Simulation summary

Crystal  Space group  Functional  Result
TaTe5  Cmcm  r²SCAN+D4  exfoliation energy 14.49 meV/Å²
Pd₂Se₃  Cmcm, #63  r²SCAN+rVV10  exfoliation energy 19.49 meV/Å²
α-hafnium molybdate  -  r²SCAN+D4  exfoliation energy 28.3 meV/Å²
Bi₃SbTe₆  P2₁/m, #11  r²SCAN+rVV10  exfoliation energy 38.5 meV/Å²
Li2ReBr6  P-31m  r²SCAN+rVV10  exfoliation energy 12.8 meV/Å²; exfoliation energy without the dispersion term 1.93 meV/Å²
GeSiTe3  P-31m  r²SCAN+D4  exfoliation energy 17.8 meV/Å²; exfoliation energy without the dispersion term 6.49 meV/Å²
Co2NbSe2  Pnma  r²SCAN+rVV10  exfoliation energy 24.91 meV/Å²
HfNiBi  Pmma, #51  r²SCAN+rVV10  exfoliation energy 29.5 meV/Å²; exfoliation energy without the dispersion term 9.16 meV/Å²
magnesium bromide  P3̄m1, #164  r²SCAN+rVV10  exfoliation energy 11.6 meV/Å²; exfoliation energy without the dispersion term 2.01 meV/Å²
Mn2TaSe6  R-3  r²SCAN+rVV10  exfoliation energy 22.4 meV/Å²; exfoliation energy without the dispersion term 5.4 meV/Å²
ZrSBr  Pmmn, #59  r²SCAN+rVV10  exfoliation energy 17.3 meV/Å²
orthorhombic germanium monosulfide  Pnma, #62  optB86b-vdW  exfoliation energy 36.2 meV/Å²